Computed values

Sr<sub>2</sub>O(CN<sub>2</sub>) (No. 62) | the RPA on formation and cohesion (on r2SCAN's orbitals) | formation energy E<sub>f</sub> at the RPA level -1.52 eV/atom | cohesive energy in the random-phase approximation 5.22 eV/atom